Cu2 In1 Te4 Y1 (#10) / r²SCAN / lattice constant a: 7.087 Å / lattice constant b: 4.312 Å / lattice constant c: 7.409 Å / density: 6.196 g/cm³ / mean distance to the nearest neighbour: 2.684 Å / β of the conventional cell: 95.32 °
Co1 In12 Ni1 (#139), (110) in-plane biaxial strain of +0.75% / r²SCAN / lattice constant a: 6.346 Å / lattice constant c: 16.25 Å / density: 7.588 g/cm³ / mean distance to the nearest neighbour: 2.833 Å / shortest distance from In to its first shell of neighbours: 2.688 Å / longest distance from In to its first shell of neighbours: 3.424 Å
Ac2HfN2S2 (I4/mmm) / HSE / lattice constant a: 4.296 Å / lattice constant c: 15.12 Å / density: 8.624 g/cm³ / mean distance to the nearest neighbour: 2.474 Å / shortest distance from S to its first shell of neighbours: 2.627 Å / longest distance from S to its first shell of neighbours: 2.627 Å
As2 Ga1 In3 Sb2 (#38) / r²SCAN / lattice constant a: 4.394 Å / lattice constant b: 8.834 Å / lattice constant c: 12.48 Å / density: 5.536 g/cm³ / mean distance to the nearest neighbour: 2.633 Å / shortest distance from In to its first shell of neighbours: 2.644 Å
Ni4 Pd3 (#44), NM calculation / GGA-PBEsol / lattice constant a: 2.656 Å / lattice constant b: 3.427 Å / lattice constant c: 18.85 Å / density: 10.72 g/cm³ / mean distance to the nearest neighbour: 2.496 Å
C1 Sn1 Y2 (#194) / r²SCAN / lattice constant a: 3.638 Å / lattice constant c: 15.70 Å / density: 5.692 g/cm³ / mean distance to the nearest neighbour: 2.702 Å
Pt1 Se6 Ta1 Ti1 (#8) / r2SCAN+rVV10 / lattice constant a: 13.60 Å / lattice constant b: 3.597 Å / lattice constant c: 8.715 Å / density: 7.333 g/cm³ / mean distance to the nearest neighbour: 2.522 Å / β of the conventional cell: 107.5 °
Al1 As2 Ga3 N2 (#6), (001) in-plane biaxial strain of -1% / r²SCAN / lattice constant a: 4.896 Å / lattice constant b: 3.557 Å / lattice constant c: 7.351 Å / density: 5.370 g/cm³ / mean distance to the nearest neighbour: 2.046 Å / shortest distance from As to its first shell of neighbours: 2.356 Å
Ag3 Cs3 P2 (#166) / r²SCAN / lattice constant a: 6.406 Å / lattice constant c: 21.55 Å / density: 5.101 g/cm³ / mean distance to the nearest neighbour: 2.927 Å
Ba1 Rh3 Sn2 (#191) / r²SCAN / lattice constant a: 6.077 Å / lattice constant c: 3.964 Å / density: 8.954 g/cm³ / mean distance to the nearest neighbour: 2.790 Å
C8 Cr1 Ta4 W1 Zr2 (#2), (001) in-plane biaxial strain of +3% / r²SCAN / lattice constant a: 5.659 Å / lattice constant b: 6.526 Å / lattice constant c: 6.309 Å / density: 10.93 g/cm³ / mean distance to the nearest neighbour: 2.207 Å / shortest distance from Ta to its first shell of neighbours: 2.158 Å
As1 Cu3 S4 (#215), (111) in-plane biaxial strain of -1% / r²SCAN / lattice constant a: 5.237 Å / density: 4.554 g/cm³ / mean distance to the nearest neighbour: 2.262 Å / shortest distance from S to its first shell of neighbours: 2.258 Å / longest distance from S to its first shell of neighbours: 2.305 Å / strain normal to the (111) plane: 0.756 % [expt.: unstrained As1 Cu3 S4 (enargite, Pmn21): density 4.5 g/cm³ (specific gravity)]
In7GaP5Sb3 (R3m) / r²SCAN / lattice constant a: 4.306 Å / lattice constant c: 84.75 Å / density: 5.101 g/cm³ / mean distance to the nearest neighbour: 2.572 Å / shortest distance from Ga to its first shell of neighbours: 2.365 Å / longest distance from Ga to its first shell of neighbours: 2.645 Å
Ga2 Mn2 Si1 (#164), (0001) in-plane biaxial strain of -3% / GGA-PBEsol / lattice constant a: 3.877 Å / lattice constant c: 5.041 Å / density: 7.019 g/cm³ / mean distance to the nearest neighbour: 2.384 Å / shortest distance from Si to its first shell of neighbours: 2.313 Å / longest distance from Si to its first shell of neighbours: 2.313 Å
Ag1 Br5 Cl1 Cs2 Pb1 (#107) / r²SCAN / lattice constant a: 7.969 Å / lattice constant c: 11.01 Å / density: 4.825 g/cm³ / mean distance to the nearest neighbour: 2.967 Å
Al2 Cu2 Hf2 Ir1 Pt1 (#115) / r²SCAN / lattice constant a: 4.430 Å / lattice constant c: 6.270 Å / density: 12.49 g/cm³ / mean distance to the nearest neighbour: 2.706 Å